Calculated properties

According to DFT-r2SCAN, Hg incorporated on the In sublattice (HgIn) (site 1 of 2) in InPd₃As in P1 (1 in 6) has a ΔE_sub of 0.88 eV.

According to DFT-r2SCAN, a neutral Ru vacancy in RuIr5 in Cmmm (36-atom cell, Ru-rich) (remark: doubtful) has a defect formation energy of 2.25 eV.

At the DD-r2SCANH level, H₂MgHgO₂F₂ in Pm shows a theoretical E_gap of 4.57 eV.

According to DFT-r2SCAN, ordered PbS₀.₆₂₅Se₀.₃₇₅ in P2/m has a cell parameter a of 7.407 Å, a lattice parameter b of 8.556 Å and a lattice constant c of 7.410 Å.

At the DFT-r2SCAN level, a neutral Pd interstitial (Pdᵢ) in Au₁₀Pd₂Ca in P1̄ (26-atom cell) shows a density of states within about 0.4 eV of the Fermi energy of 0.323 states/eV per atom.

At the PET-OMat-S (machine-learned potential) level, a neutral Te vacancy (site 1 of 2) in Ge4SSeTe2 in R3m (32-atom cell, from the pure elements) shows a defect formation energy of 1.67 eV.

At the DFT-HSE06 level, SnPb₃O₆(112̄0) in R3̄ (8.9 Å film) (remark: doubtful: the cells may differ in a second way, such as a distortion that only some of them made, so their differences needn't come from the stated change) shows a theoretical E_gap of 2.14 eV.

According to DFT-r2SCAN, a neutral Sn antisite on the Cd site (SnCd) in SnCdPb₂S₄ in Pmm2 (32-atom cell) has an avg. 1NN radial relaxation around the defect (+ outward, − inward) of 0.091 Å and a largest host-atom relaxation distance of 0.113 Å.

According to MACE-MPA-0 (machine-learned potential), Cu₂GdSi₂(100) in I4/mmm (4.0 Å film) has a surface formation energy of 1.42 J/m2.

According to DFT-r2SCAN, Pd₂RuHf₃(110) in P4/mmm (6.8 Å film) has an average nearest-neighbor distance of 2.729 Å, a height difference between the highest and lowest nuclei in the film of 4.692 Å and a closest atom–atom distance of 2.650 Å.

According to r2SCAN+rVV10, the (11-20) surface of W2MoCrN4 in P-6m2 (7.0 Å film) has a WF of 4.53 eV.

At the MACE-MPA-0 (machine-learned potential) level, Y₆AsSb₅ in C2/m (remark: without LO-TO splitting) shows a highest optical phonon frequency at Γ of 173 cm⁻¹.